Simulation summary

According to r²SCAN with spin–orbit coupling, Sr5Ca3Si4 [Pm] (remark: The undoped crystal's own electrons and holes change the coefficient by 10 μV/K or more up to 10¹⁸ per cm³ at 600 K and up to 10¹⁹ at 900 K, and the second set's often at heavier doping and lower temperature too. Those values, of which some even have their sign reversed, hang on the gap, and on giving electrons and holes the same relaxation time. r2SCAN usually makes a gap too narrow. HSE06 gives these bands a gap of 0.84 eV) has a number density of carriers of each sign without doping at 600 K of 1.1e+17 cm⁻³ and a number density of carriers of each sign without doping at 900 K of 2.2e+18 cm⁻³.